First-principles data

ordered K0.75Na0.25Te (space group Immm, no. 71) by DFT-HSE06 → calculated band gap Eg 0.63 eV
Mg2FePtO6 (space group R3) by DFT-HSE06 → calculated band gap Eg 0.00 eV
BaV2MoO8 (space group C2/m) by DFT-HSE06 → calculated band gap Eg 1.45 eV
Rb2ZnPd3F12 (space group C2/m) by DFT-r2SCAN → calculated band gap Eg 0.00 eV
TaH6C2O2Br3 (space group P-1, no. 2) by DFT-HSE06 → calculated band gap Eg 3.57 eV
ordered AgTa0.5Nb0.5O3 (space group P4/mmm, no. 123) by DFT-HSE06 → calculated band gap Eg 2.78 eV
Ru2Sn3 (space group P-4c2, no. 116) by DFT-r2SCAN → calculated band gap Eg 0.00 eV
SrAg2F8 (space group I-4, no. 82) by DFT-HSE06 → calculated band gap Eg 3.82 eV
SrCaMgSbP (space group Cmc2_1, no. 36) by DFT-HSE06 → calculated band gap Eg 1.43 eV
BaCaZnP2 (space group Cmc21) by DFT-HSE06 → calculated band gap Eg 0.63 eV
Rb2Cu2HfTe4 (space group C222, no. 21) by DFT-HSE06 → calculated band gap Eg 1.95 eV
phosphorus(V) chloride (space group C2/m, no. 12) by r2SCAN+rVV10 → calculated band gap Eg 2.31 eV
NdNiP (space group P63/mmc) by DFT-HSE06 (remark: 4f levels left out) → calculated band gap Eg 0.00 eV
HgCd2 (space group I4/mmm, no. 139) by DFT-r2SCAN → calculated band gap Eg 0.00 eV
K2PaUSe4 (space group P2/m, no. 10) by r2SCAN+rVV10 → calculated band gap Eg 0.00 eV
La2U2S9 (space group Pmma, no. 51) by DFT-r2SCAN → calculated band gap Eg 0.00 eV
C16H11Cl2CuN3O2 (space group P-1) by DFT-HSE06 → calculated band gap Eg 3.29 eV
Cs8O3Cl2 (space group C2/m, no. 12) by DFT-HSE06 → calculated band gap Eg 2.25 eV
C5H16ClN2O4PPd (space group P-1, no. 2) by DFT-HSE06 → calculated band gap Eg 4.02 eV
La3Fe (space group Pnma, no. 62) by DFT-r2SCAN → calculated band gap Eg 0.00 eV
C16H28Cl2N4NiO8 (space group P-1, no. 2) by DFT-HSE06 → calculated band gap Eg 4.85 eV
LaSb (space group P4/mmm) by DFT-HSE06 → calculated band gap Eg 0.00 eV; vs experiment: LaSb (NaCl type, Fm-3m): band gap 0 eV (a metal, no gap)
Y2Ni3 (space group Immm, no. 71) by DFT-r2SCAN → calculated band gap Eg 0.00 eV
MgP3O9 (space group Cc) by DFT-HSE06 → calculated band gap Eg 1.26 eV